First-principles data

Q: What does r2SCAN give for Ti2PdCu in No. 6?
A: The density of states within about 0.2 eV of the Fermi level is 0.858 states/eV per atom and the mean Fermi velocity is 2.916 10⁵ m/s.